Simulation summary

Formula	Symmetry	System	Functional	Remark	Result
HfSiO4	I41/amd	Y on Hf's site, net spin 1 μB at charge 0 and 0 μB at charge -1	HISS	from an extrapolated curve; such values missed their lab check	Franck–Condon relaxation energy in charge state 0 after a vertical transition from charge state -1 1.53 eV; Huang–Rhys factor in charge state 0, starting from the geometry of charge state -1 46
amorphous phase of In-Ga-Zn-O with 1:4:1 cation stoichiometry	-	In atom (bonded to 5 O; 3.76 Å from the defect) at interstitial H (charge -1; as H on metal; nearest metals Ga at 1.7 Å, Ga at 1.8 Å, Ga at 2.7 Å, Ga at 2.9 Å and Zn at 3.2 Å)	DFT (r2SCAN)	not checked against measurements; a learned potential made the glass; usually not the lowest form at this charge; without the cell's charged background, about 0.2 eV higher per unit of positive charge; with the core hole its sign may differ	In 1s binding energy shift without final-state effects, relative to the In average in the defect-free film 0.00 eV; In 1s binding energy shift in the initial-state approximation, relative to the same atom without the defect -0.04 eV
Se-doped β-Ga2O3 (C2/m, 5.56% of O sites substituted, 3.2×10²¹ cm⁻³)	-	q = 0 dopants in a periodic supercell, 3 Ga first neighbours incl. 1 tetrahedral Ga, undoped-host r2SCAN lattice parameters, scalar-relativistic	DFT (r2SCAN)	not checked against measurements; the valence band edge is ill-defined	calculated centroid of the lowest in-gap impurity band above the VBM 0.14 eV; calculated bottom of the lowest impurity band in the gap, above the valence band edge -0.34 eV; calculated top of the lowest impurity band in the gap above the valence band edge 0.50 eV; filling of the lowest impurity band in the gap 100 %; percentage of the lowest impurity band in the gap residing on Se 26 %; weight on Se neighbor sites of the lowest-lying impurity band in the gap 11 %
a-InGaZnO4 functionalized with OH at 6.9 groups/nm²	-	surface In atom (bonded to 4 O; 1.2 Å below the adsorbate-free surface's top heavy atom) beside the adsorbed product of the step O-H* + O-ZnEt* → (O)2Zn* + C2H6 (earlier: ZnEt2 binds at O-H and loses Et as C2H6), areal coverage of 0.86 per square nanometer	PBEsol ΔSCF on r2SCAN+rVV10 geometries	its lab check passed, but had no case like this; one small patch, and a learned potential made the glass; the surface is metastable, as it has a lower form; its calibration, in a metal, may not carry over; the product may have lower forms	E_B(In 3d5/2) (adsorbate-free surface E_vac = 0, calibrated to one experimental line) 449.53 eV
reaction H2* → 2 H* on Al-precovered (17.1 nm⁻²), Al-terminated Al3Ti(110)	-	cell cross-section 1.4 nm^2	rev-vdW-DF2	this method missed its lab check on clean surfaces' barriers; DFT didn't follow the whole path	activation barrier relative to the adsorbed reactant 1.00 eV; E_TS − E(separately adsorbed products) 0.85 eV; E_TS − E(gas-phase reactant) 0.95 eV
(101)-oriented alpha-cristobalite SiO2 with a silanol number of 4.9 OH/nm2 (all single silanols)	-	reaction O-Si(SiCl3)Cl2* + H2O + NH3 → O-Si(SiCl3)Cl(OH)* + NH3·HCl (co-reactant's ligand exchange; following O-H* + Si2Cl6 → O-Si(SiCl3)Cl2* + HCl; the grafted Si is bonded to one O of the surface; SiCl3 = trichlorosilyl), slab area 1.63 nm² per cell	r2SCAN+rVV10	-	highest occupied level of the slab relative to the vacuum level before the reaction -7.78 eV; slab ε_LUMO referenced to the vacuum level (before reaction) -1.76 eV; change in the supercell dipole moment along the outward surface normal from the pre-reaction surface to the TS 0.09 e Å; net charge on the reacting Si atom from Hirshfeld population analysis of the transition state 0.34 e
a-InZnO (In:Zn = 1:5)	-	O atom (of a hydroxyl; neighbours Zn at 2.00 Å (which has 5 O), Zn at 2.00 Å (4 O), Zn at 2.02 Å (4 O); H at 1.022 Å; 1.02 Å from the defect) at interstitial H (charge +1; as a hydroxyl; nearest metals Zn at 2.4 Å, Zn at 2.4 Å, Zn at 2.4 Å, Zn at 2.5 Å and Zn at 2.5 Å), 1 eV line broadening, absolute energy scale set by the measured peak of ZnO	r2SCAN with half a core hole	such values missed their lab check; a learned potential made the glass	photon energy at which the O K-edge absorption cross section first reaches 0.25 Mb 533.67 eV; normalized first moment of the O K-edge XAS spectrum over 528–548 eV 540.44 eV; O K-edge NEXAFS peak position (1st of 2) 538.2 eV; energy of the 2nd of 2 maxima in the oxygen K-edge X-ray absorption spectrum 541.3 eV
Al2O3 on As-terminated In0.5Ga0.5As(001)	-	As atom (bonded to 1 Ga at 2.45 Å, 1 Al at 2.59 Å and 1 In at 2.67 Å; 2.3 Å from the defect's centre; 0.8 Å into the In0.5Ga0.5As from the interface) at an As dangling bond (backed by one Al, one Ga and one In) with added OH (charge -2; 0.1 Å into the In0.5Ga0.5As from the interface) in a stack	PBEsol ΔSCF on HSE06 geometries	atoms' shifts narrowly missed their lab check; one small model of the interface; the alloy is an ordered stand-in; the passivant doesn't stay bonded at the defect; the defect has rebonded away from its first site	As 3d chemical shift relative to the same atom in the absence of the defect -1.39 eV; initial-state component of the As 3d CLS vs. the same atom in the defect-free cell -1.08 eV; ΔE_B^final(As 3d), screening term only, vs. the same atom without the defect -0.31 eV
NH2 on amorphous Ta2O5 with 4.7 OH/nm²	-	non-dissociative adsorption, θ = 0.79 nm⁻²	HSE06-D3//r2SCAN+rVV10	not checked against measurements; one small patch, and a learned potential made the glass; the surface is metastable, as it has a lower form; at best metastable, as a reacted form is lower in r2SCAN+rVV10	E_ad (negative values indicate attraction to the surface) -0.83 eV
Ru-decorated Σ27 (115)[1-10] STGB in face-centered cubic Cu	-	dopant on Cu site, 3.01 dopant atoms/nm²	PBEsol + Landauer transport	the same calculation in r2SCAN missed its lab check on pure metals' clean boundaries; may depend on the cell's size; may not be converged	ΔRA relative to the clean boundary 0.191 fΩ m²; areal resistance 0.312 fΩ m²; mean probability of electron backscattering at the interface 26.1 %; area-normalized Landauer conductance 0.8365 ×10¹⁵ S/m²
amorphous In-Ga-Zn oxide (In:Ga:Zn = 5:1:6)	-	Zn atom (bonded to 5 O; 3.97 Å from the defect) at interstitial H (charge +1; as a hydroxyl; nearest metals Zn at 2.5 Å, Zn at 2.5 Å, Zn at 2.5 Å, Zn at 2.6 Å and Zn at 2.8 Å)	DFT (r2SCAN)	such values missed their lab check; a learned potential made the glass; includes a lasting rearrangement of the glass; the sign means little, as η is near 1	C_Q (e²qQ/h) of ⁶⁷Zn -24.4 MHz; EFG tensor asymmetry 0.96
the reaction Hf(NH2)CpCl* → HfCpCl* + NH2* on Hf/N-terminated HfN(100)	-	-	RPBE//rev-vdW-DF2	-	activation barrier relative to the adsorbed reactant 1.03 eV
one Co atom on free-standing monolayer 1H-MoSe2 with two neighbouring empty Se columns	-	-	HSE06+rVV10 on r2SCAN+rVV10 geometries	the same calculation in r2SCAN+rVV10 missed its lab check; the path didn't fully converge	E_TS − E_free atom for penetration through the sheet -2.74 eV; energy of the penetration transition state referenced to the adatom on the pristine sheet -1.62 eV
O vacancy near the interface of SiO2 on Si0.5Ge0.5(001) strained to Si	-	0.9 Å into the Si0.5Ge0.5 from interface 1, total charge 0, reaction: Si-Si + HF → Si-F + H-Si	HISS	one path at one site in one model; the reactants have a lower arrangement; not checked against measurements	relative energy of the initial state (zero: separated neutral site and HF gas molecule) 0.12 eV
H_i defect in amorphous In-Ga-Zn oxide, cation ratio In:Ga:Zn = 4:1:1	-	174-atom supercell, sample 3, E_F at the CBM, referenced to ½H2	DD-PBE0	a learned potential made the glass; the activation energy is too high, to judge by measurements	E_f + E_m (lowest formation energy, long-range migration barrier), q = +1 0.25 eV
AlMo3	No. 223	titanium diffusing by the vacancy mechanism, substitutional on the Mo site, paired with a Mo vacancy, chemical potentials limited by the elemental phases or spontaneous vacancy formation, competing compounds neglected	optB86b-vdW on r2SCAN geometries	the same calculation in r2SCAN missed its lab check; an upper bound; diffusion in real samples may be far faster	E_a for diffusion, equilibrium c_v, Mo-rich 6.48 eV; E_a for diffusion, equilibrium c_v, Al-rich 6.18 eV